RuBaP(101) surface (P4/nmm), 11.2 Å thick layer by optB88-vdW -> electron work function 3.28 eV
TiHfMoNbO8 (P2) by DFT-LDA -> theoretical bandgap energy 0.00 eV